When the hydrogen interstitial next to a chlorine substitutional on oxygen in baddeleyite (ZrO₂) (charge +1, spin 1/2, on the O site with 3 Zr at a mean 2.09 Å, about C1 symmetry, nucleus: Cl with 3 Zr at 2.44 to 2.64 Å and 4 O at 2.65 to 2.81 Å, part of the defect, 2.44 Å from the atom with the most spin) is calculated with r2SCAN on HSE06 geometries (remark: this charge is never the stable one; the isotropic part lacks core polarization; in a test radical the isotropic part was over 25% off the all-electron value), the isotropic hyperfine parameter A_iso of chlorine-35 is -1.75 MHz and the axial part b of the chlorine-35 hyperfine interaction (where A∥ = a + 2b) is 0.80 MHz.
When a vanadium substitutional on silicon next to a chlorine substitutional on carbon in 4H-SiC (4H polytype, charge +3, spin 1/2, on the quasi-cubic site of C and the quasi-cubic site of Si, about Cs symmetry, nucleus: Cl with 3 Si at 2.30 to 2.31 Å and 1 V at 2.47 Å, part of the defect, 2.47 Å from the atom with the most spin) is calculated with PBEsol on HSE06 geometries (remark: the isotropic part lacks core polarization; in a test radical the isotropic part was over 25% off the all-electron value), the isotropic hyperfine parameter A_iso of chlorine-35 is -3.73 MHz and the axial part b of the chlorine-35 hyperfine interaction (where A∥ = a + 2b) is -0.51 MHz.